Simulation summary

## superlattice of alternating (001) layers of perovskite SrTiO₃ and LaAlO₃, 1 and 1 cation planes in turn, stress-free
r2SCAN+rVV10 results
remark: not checked against measurements
total energy relative to the perovskite end members (0.5 SrTiO₃ + 0.5 LaAlO₃): 40.5 meV per formula unit